According to PBEsol, LiNbRhGa (space group No. 216) has a me* of 0.27 m₀.
According to r²SCAN, In4GaAsSb4 (space group Imm2) (-1.6% biaxial strain in the (001) plane) has a longest As bond length in the first coordination shell of 2.676 Å and an out-of-plane strain normal to (001) of 1.635 %.